When an O atom (bonded to 2 Ga and 1 Zn; 3.14 Å from the defect) at interstitial H (charge -1; as a hydroxyl; nearest metals Zn at 2.3 Å, In at 2.4 Å, Zn at 2.4 Å, Zn at 2.5 Å and Zn at 2.8 Å) in amorphous InGaZnO4 is calculated with LAK on r2SCAN geometries (remark: such values missed their lab check; a learned potential made the glass; it may ionize in a larger cell; metals trap two of the electrons, and in HSE06 such forms are almost never as stable as charge +1; includes a lasting rearrangement of the glass), the quadrupole coupling C_Q of ¹⁷O is 3.92 MHz.